Computed values

r2SCAN predicts that the Vac_O-Vac_O associate in HfZrO4 (HZO) [Pc] (two O sites: 2 Hf + 2 Zr at d̄ = 2.19 Å, and 2 Hf + 2 Zr at d̄ = 2.19 Å, M = 1 μB (q = +1), 0 μB (q = 0), metastable at q = +1) (remark: this method missed its lab check) has a (+/0) level relative to the valence band maximum of 3.11 eV and a (+/0) level's depth below the conduction band minimum of 1.36 eV.

r²SCAN on r²SCAN+rVV10 geometries predicts that a surface Hf atom (bonded to 6 O; 1.7 Å below the adsorbate-free surface's top heavy atom) beside the adsorbed product of the step O-H* + O-Hf(NEtMe)3* → (O)2Hf(NEtMe)2* + HNEtMe (earlier: Hf(NEtMe)4 binds at O-H and loses NEtMe as HNEtMe) on amorphous HfO2 surface with OH at an areal density of 6.7 nm⁻² (surface concentration Γ = 0.84 nm⁻²) (remark: one small patch, and a learned potential made the glass; the product may have lower forms) has a Bader charge on Hf in the ground state of 2.61 e and a net Bader charge of the core-ionized hafnium atom, core-hole charge included of 2.76 e.

ωB97M-V/SMD//B3LYP-D4 with no outer waters predicts that the reaction [Hf(OH)4(H2O)2] + C5H2F6O2 ⇌ [Hf(C5HF6O2)(OH)3(H2O)] + 2 H2O in aqueous solution (ligand, in any protonation state: hexafluoroacetylacetonate) (remark: not checked against measurements, and ωB97M-V/SMD's mean absolute error on binding constants is 9.3 log units) has a log K at 25 °C of 10.6 and a standard molar Gibbs energy of reaction at 25 °C of -60.4 kJ mol⁻¹.

PBEsol predicts that randomly distributed substitutional Co on Si sites in CoSi2 (cobalt disilicide) [Fm-3m] (4% of Si sites or 2.9 defects per 100 total sites, initial magnetic moments parallel) has an approximate relative contribution of cobalt to the PDOS at EF of 83 % and an approximate relative contribution of silicon to the PDOS at EF of 17 %.